We ran HSE on Au on C's site in C (Fd-3m) (charge +1, spin 1, about C3v symmetry, nucleus: C with 3 C at 1.49 to 1.51 Å and 1 Au at 1.90 Å, 1.9 Å from the atom with the most spin, mean of 3 alike) and found that its carbon-13 contact hyperfine coupling is 23.8 MHz, its ¹³C anisotropic hyperfine parameter b (A∥ = a + 2b) is 21.4 MHz, its site spin magnetisation (Voronoi-cell integration) is 0.351 electrons, its PAW-sphere s spin population of the atom is 0.014 electrons and its p contribution to the site's PAW-sphere spin magnetisation is 0.233 electrons. We ran HSE on Tc on Si's site in 4H-SiC (P63mc) (4H polytype, charge 0, spin 1/2, on the quasi-cubic site of Si, about C1 symmetry, nucleus: C with 3 Si at 1.87 to 1.89 Å and 1 Tc at 1.97 Å, 1.97 Å from the atom with the most spin, mean of 2 alike) and found that its carbon-13 contact hyperfine coupling is -13.7 MHz, its ¹³C anisotropic hyperfine parameter b (A∥ = a + 2b) is 2.09 MHz, its site spin magnetisation (Voronoi-cell integration) is 0.013 electrons, its PAW-sphere s spin population of the atom is -0.002 electrons and its p contribution to the site's PAW-sphere spin magnetisation is -0.005 electrons. When C_Al-C_Al in α-aluminum oxide (R-3c) (charge +3, spin 1/2, about C1 symmetry, nucleus: C with 3 O at 1.26 to 1.31 Å, part of the defect, 2.83 Å from the atom with the most spin) is calculated with r2SCAN on HSE06 geometries (remark: in a test radical the isotropic part was over 25% off the all-electron value), the carbon-13 contact hyperfine coupling is -0.21 MHz and the ¹³C anisotropic hyperfine parameter b (A∥ = a + 2b) is 0.72 MHz.